Computed values

## ZrTiGeO6 (P321)
PBEsol, with faces that a learned potential relaxed and DFT didn't results
energy of formation of a 5 nm nanocrystal based on surface slabs optimised with an ML potential instead of DFT: -2.639 eV/atom

## ScNi₂B₂C (I4/mmm, No. 139), face: (0 0 1)
r²SCAN, with faces that a learned potential relaxed and DFT didn't results
energy of formation of a 5 nm nanocrystal based on surface slabs optimised with an ML potential instead of DFT: -0.360 eV/atom